DFT results

formula & symmetry & functional & result \\
\hline
Ta₆MoPd & I4/mmm, tetragonal & DFT-r2SCAN & D(E_F) with spin-orbit interaction 0.50 per eV per atom \\
Pt2Ag3Au4 & C2/m & DFT-r2SCAN & D(E_F) with spin-orbit interaction 0.29 per eV per atom \\
La₂Ni₃PtSb₄ & P-4m2, tetragonal & DFT-r2SCAN & D(E_F) with spin-orbit interaction 0.39 per eV per atom \\
Co₂Ir & C2/m, monoclinic & DFT-r2SCAN & D(E_F) with spin-orbit interaction 0.71 per eV per atom; SOC-corrected cohesive energy 5.20 eV atom⁻¹ \\
Pd₄Pt₄Te & I4/mmm, tetragonal & DFT-r2SCAN & D(E_F) with spin-orbit interaction 0.90 per eV per atom \\
Ca₂PtCu & P2₁/m, monoclinic & DFT-r2SCAN & D(E_F) with spin-orbit interaction 0.34 per eV per atom; SOC-corrected cohesive energy 3.90 eV atom⁻¹ \\
LaAuAl & Pnma, orthorhombic & DFT-r2SCAN & D(E_F) with spin-orbit interaction 0.79 per eV per atom \\
Y2Pt3ZnGe4 & P-4m2 & DFT-r2SCAN & D(E_F) with spin-orbit interaction 0.28 per eV per atom \\
Li3CuU2S6 & P-1 & DFT-r2SCAN & D(E_F) with spin-orbit interaction 0.18 per eV per atom \\
K₃U₂TiS₆ & C2/m, monoclinic & DFT-r2SCAN & D(E_F) with spin-orbit interaction 0.29 per eV per atom \\
Hf₂Ti₄Al₃C₃ & C2/c, monoclinic & DFT-r2SCAN & D(E_F) with spin-orbit interaction 0.35 per eV per atom; SOC-corrected cohesive energy 6.16 eV atom⁻¹ \\
V6W5Al & Immm & DFT-r2SCAN & D(E_F) with spin-orbit interaction 0.71 per eV per atom; SOC-corrected cohesive energy 5.89 eV atom⁻¹ \\